HISS gives Se on the site of a dangling-bond As bonded to one As, one Ga and one In, near the Al$_2$O$_3$/As-terminated In$_{0.5}$Ga$_{0.5}$As(001) interface (d = 0.9 Å into In$_{0.5}$Ga$_{0.5}$As, interface 1: upper As-term. In$_{0.5}$Ga$_{0.5}$As(001)/Al$_2$O$_3$) (remark: one site in one model; includes a wider rearrangement of the stack; the same calculation in HSE06 missed its lab check) a defect transition level (0/-2) above E$_V$ of In$_{0.5}$Ga$_{0.5}$As of 0.58 eV.
r2SCAN+rVV10 predicts that the etch step (*Si)2(*SiCl)GeCl + HCl(g) → (*Si)(*SiCl)GeCl2 + *SiH (HCl breaking the Ge-Si back bond) on Si0.5Ge0.5(100)-(2×1), with one Cl on each dimer atom (at the Ge that starts bonded to Cl at 2.16, Si at 2.40, Si at 2.41 and Si at 2.46 Å, whose 2.41 Å bond breaks, 1.22 nm² cell) (remark: one random arrangement of the alloy) has a Ge-Cl distance at the transition state (a bond that the reaction forms) of 2.52 Å, a Si-H distance at the transition state (a bond that the reaction forms) of 1.88 Å, a scissile Cl–H bond length in the transition structure of 1.46 angstrom, a scissile Ge–Si bond length in the transition structure of 2.86 angstrom and a lower limit of the transition-state imaginary vibrational frequency of 577 cm-1.